Computed values

Within r²SCAN, Co1 Ga2 Li1 [Fm-3m] is found to have a mass density of 6.96 g cm⁻³, a crystal binding energy relative to isolated atoms of 3.22 eV atom⁻¹ and a density of states at the Fermi energy of 0.492 per eV per atom.

Al1 I1 Rb2 S2 [Cccm] was studied in HSEsol, where its heat of formation equals -1.5 eV atom⁻¹.

Al1 Cd1 Lu1 [P63mc] was studied in r²SCAN, where its mass density equals 8.02 g cm⁻³, its formation energy ΔE_cp relative to the most competing phases equals 42 meV atom⁻¹, its crystal binding energy relative to isolated atoms equals 3.37 eV atom⁻¹ and its density of states at the Fermi energy equals 0.21 per eV per atom.

Within r²SCAN+U, F4 Fe1 Li1 [P-421m] is found to have a magnetization M of 0.0 Bohr magnetons per atom.

Within GGA-PBE, Co1 Mn1 [P4/mmm] is found to have a cell volume per atom of 11 A^3/atom.

Within r²SCAN+U, Cs2 F6 Mn1 Pb1 [R-3m] is found to have a maximum magnetic moment on an individual atom of 4.25 Bohr magnetons, a spontaneous magnetization of 0.00 T and an energy by which FM order is favored over the best competing order of -7 meV per magnetic atom.

Al1 K2 O3 Rb1 [C2/m] was studied in HSE, where its calculated E_g equals 4.5 eV.

Hf1 Ir1 Ni4 [F-43m] was studied in r²SCAN, where its maximum magnetic moment on an individual atom equals 0.43 Bohr magnetons, its spontaneous magnetization equals 0.25 T, its magnitude of the spin polarisation of the Fermi-level density of states equals 32 % and its energy by which FM order is favored over the best competing order equals 20 meV per magnetic atom.